Calculated properties

Crystal  Space group  Theory  Remark  Formation energy referenced to the P4/mmm phases of YScN₂ and YAlN₂ [meV per atom]
Al1 N4 Sc1 Y2  I4/mmm  DFT (PBE)  doubtful: the cell and its end members may not have kept one structure  5.591